Calculated properties

RPBE gives Mg substituted for Cu at the (211) twin boundary of the θ phase CuAl2 (1.36 solute atoms/nm²) (remark: not checked against measurements; may include another fault beside the boundary; a lower, rearranged form isn't counted) a segregation energy relative to the equivalent site in bulk CuAl2 (negative if bound), most stable site of -0.59 eV.